Computed values

compound  symmetry  case  theory  remark  result
chromium diiodide  P2_1, #4  +4.5% biaxial strain in the (010) plane  SCAN  doubtful  mh* (harmonic average over directions) 2.213 m_e
silver(I) chloride  -  ultrathin sheet  PBE  -  heat of formation -0.41 eV atom⁻¹
InGa7P8  P3m1, #156  +3% biaxial strain in the (0001) plane  LDA  -  a-axis length 3.953 Å; cell parameter along the c axis 25.10 Å; density ρ 4.159 g cm⁻³; average nearest-neighbor distance 2.362 Å; shortest bond length from P to its first coordination sphere 2.338 Å; maximum distance from P to its first-shell neighbors 2.525 Å
HgCdS2  P4/mmm  -  PET-MAD-S 1.6 (machine-learned potential)  -  heat of formation -0.42 eV atom⁻¹
PbReS2Se2  P3m1, #156  -  MS2  -  density of states within about 0.2 eV of the Fermi energy 0.742 states/eV per atom
TiMoAgCu2  I4mm  -  PBEsol  -  density of states within about 0.2 eV of the Fermi energy 0.902 states/eV per atom
Ga2PAs  Cm, #8  -  LDA  -  electron effective mass m* 0.07 m_e
Li2TaNbO6  R-3, #148  +1.2% biaxial strain in the (0001) plane  PBEsol  -  strain along the (0001) plane normal -0.861 %